{"formula": "hexagonal La₂O₃", "sg": "P3̄m1", "case": "Ba(La), 1-in-12 replacement", "xc": "GGA-PBE", "theoretical maximum gap around the Fermi energy [eV]": 3.917, "theoretical HOMO-LUMO energy gap ΔE_HL [eV]": 0.000, "experiment": "undoped La2O3 (P-3m1): band gap = 6.0 eV (approximate)"}
{"formula": "TiCo₂Mn", "sg": "Fm3̄m", "case": "(1 1 0) facet, t_film = 4.0 Å", "xc": "revPBE", "remark": "doubtful", "workfunction [eV]": 3.7}
{"formula": "Ag2NiSn", "sg": "P4/nmm", "case": "(100) surface, 4.2 Å film", "xc": "r²SCAN", "remark": "doubtful", "near-Fermi-level density of states (DOS, window half-width ≈ 0.2 eV) [states/eV per atom]": 0.675}
{"formula": "Ga₄Al₂P₅N", "sg": "C2", "case": "neutral V(Ga) (next to 4 P), 36-atom simulation cell, with respect to the elemental phases", "xc": "AM05", "remark": "doubtful: it includes the strain energy of another functional's geometry", "defect formation energy [eV]": 4.0}
{"formula": "BiSbSeTe₂", "case": "I(Te) (site 2 of 4) in a sheet, 1-in-8 replacement", "xc": "GGA-PBE", "remark": "doubtful", "total magnetization of the cell [μ_B]": 0.298, "largest atomic spin magnetic moment [μ_B]": 0.018}
{"formula": "In₃GaSe₄", "sg": "Pm", "xc": "r2SCAN+D4", "m_e* [m_e]": 0.11}
{"formula": "argutite (GeO₂)", "case": "neutral Fᵢ, calculated in a cell of 24 atoms", "xc": "PBE+D3(BJ)", "total magnetization of the cell [μ_B]": 1, "largest atomic spin magnetic moment [μ_B]": 0.540}
{"formula": "TaNbP₂", "sg": "P6̄m2", "xc": "GGA-PBEsol", "near-Fermi-level density of states (DOS, window half-width ≈ 0.4 eV) [states/eV per atom]": 0.534}
{"formula": "TaNb₄VN₆", "sg": "Amm2", "xc": "PET-OMAD-S (machine-learned potential)", "modulus of rigidity (Hill average) [GPa]": 174.4, "Hill-averaged Young's modulus [GPa]": 438.2, "highest Γ-point phonon frequency of the simulation cell [1/cm]": 681.0, "mixing enthalpy with respect to P6̄2m TaNb₅N₆ and P6̄2m TaV₅N₆ [meV per atom]": 18.62, "Hill-averaged Poisson ratio": 0.256, "longitudinal wave velocity of the polycrystalline aggregate [km s⁻¹]": 7.524}
{"formula": "AlB₂P₃", "sg": "P3m1", "case": "(112̄0) facet, t_film = 3.4 Å", "xc": "GGA-PBE", "ionization energy [eV]": 5.7}
{"formula": "GaAlNAs", "sg": "R3m", "case": "In(Al), 1-in-7 replacement", "xc": "GGA-PBEsol", "lattice parameter a [Å]": 3.541, "c lattice constant [Å]": 18.16, "⟨d_NN⟩ (dopant site, 3-fold coordination) [Å]": 2.436, "ΔV/V (per-atom volumes) [%]": 2.624}
{"formula": "TiO2-II", "sg": "Pbcn", "case": "Nb substituting for Ti, 12.5% Nb", "xc": "GGA-PBE", "total magnetization of the cell [μ_B]": 0.984, "largest atomic spin magnetic moment [μ_B]": 0.186}